## platinum (Pt) (Fm-3m), F in an interstitial position (F_i), lowest-energy site, F coordinated by 4 Pt
r2SCAN results
remark: run without spin, though r2SCAN would give the crystal moments
closest F-Pt contact: 2.09 Å
distance between the F atom and the closest Pt site of the perfect lattice: 1.71 Å